Calculated properties

Within DFT (LDA), AuCo2Hf2 [No. 127] is found to have a density of states within about 0.2 eV of the Fermi level of 0.891 states/eV per atom.
Within DFT-HSE06, SnInSb(11-20) surface [No. 160] (4.2 Å slab) (remark: doubtful: it includes the strain energy of another functional's geometry) is found to have a surface energy of 0.36 J/m2.